Calculated properties

## α-cristobalite SiO2(101) with 4.9 single silanols per nm², band of the antisymmetric C-H stretch of CH3 bonded to C (the higher in wavenumber of 2 such; 2 modes per cell) at the reacting site after the step O-H* + Hf(MeCp)2Me(OMe) → O-Hf(MeCp)2(OMe)* + CH4, 1.6 nm² cell
DFT-PBEsol results
remark: not checked against measurements; the product may have lower forms; rough, from few k-points
sum of the two in-plane components of the infrared intensity per cell: 7.8 km/mol

## Mo in Im-3m, Mo-site La at the energy barrier top for 1/2[1-11] shear on (110)
PBEsol on r2SCAN geometries results
remark: not checked against measurements; the reference site may not be converged
segregation energy at the site closest to the fault plane (negative = bound): -1.144 eV